First-principles data

DFT (PBEsol) run on Cu2GaInO4 (space group P-3m1) finished: CBM effective mass = 0.48 m_0
r2SCAN meta-GGA run on scandium orthotantalate (space group P-4m2) (remark: doubtful) finished: CBM effective mass = 0.74 m_0
TASK run on In2AlPAs2 (space group Imm2) finished: CBM effective mass = 0.12 m_0
DFT-LDA run on phosphorus(III) chloride (space group R-3), P = 1 GPa (remark: doubtful: it relaxed to a cell whose proportions differ from the given one's by over 8%) finished: CBM effective mass = 1.45 m_0
DFT (PBE) run on Cd3F2Br2Cl2 (space group Fmmm) finished: CBM effective mass = 0.30 m_0
r2SCAN+rVV10 run on Mg4Ga2O7 (space group P63/mmc), P = 16 GPa finished: CBM effective mass = 0.36 m_0
DFT (PBEsol) run on potassium lithium molybdate (space group Cm) finished: CBM effective mass = 2.62 m_0
DFT (PBE) run on hafnium(IV) silicate (space group F-43m) finished: CBM effective mass = 0.65 m_0